r2SCAN+rVV10 run on monoclinic SrSi₇N₁₀ (Pc) finished: G = 104 GPa, Young's modulus E = 258 GPa
r2SCANh run on trigonal AlSc₁₈Y₈N₂₇ (P3m1) finished: crystallographic density D_x = 4.84 g/cm³, energy relative to the most stable decomposition products = 85 meV/atom
r2SCAN+rVV10, with faces that a learned potential relaxed and DFT didn't run on monoclinic HgCu₂GeTe₂S₂ (C2) finished: formation energy of a 5 nm nanoparticle from MLIP-relaxed slabs (no DFT relaxation) = -0.138 eV per atom
r²SCAN run on (110) tetragonal Co₅Fe₄ surface (I4/mmm) finished: surface energy = 2.47 J/m²
r2SCAN+rVV10 run on monoclinic C₆N₄ (TCNE) (P2₁/c), (201̄) surface plane finished: surface energy = 0.17 J/m²
the study of adsorption in HSE06 (starting from r2SCAN's structures) run on Ag2CdSnTe4 (I-42m), (001) surface finished: adsorption energy E_ads of CO calculated with the HSE06 hybrid functional = -0.04 eV
HSE06 run on trigonal VCa₂O₃ (P3̄m1) finished: computed smallest direct band-gap energy E_g,dir = 3.07 eV
r²SCAN run on tetragonal Nb₅Si₃ (pentaniobium trisilicide) (I4/mcm) finished: B_0 = 205 GPa
r2SCAN, without spin-orbit coupling, over all directions run on orthorhombic Y₂Se₃ (yttrium sesquiselenide) (Fddd) finished: electron effective mass m* = 0.45 m_0
r2SCAN+rVV10 run on cubic Zn₂La₄O (Fd3̄m) finished: enthalpy of formation = -1.06 eV per atom
the study of a defect (r2SCAN, against HSE06's band edges) run on monoclinic HgCu₂SiTeS₃ (Cm), Li interstitial finished: defect formation energy for a midgap Fermi level, minimized over the allowed atomic chemical potentials = 0.82 eV, interstitial formation energy at mid-gap (elemental reference) = -1.16 eV
r2SCAN+rVV10 run on BiSe2 (C2/m) finished: B_0 = 31 GPa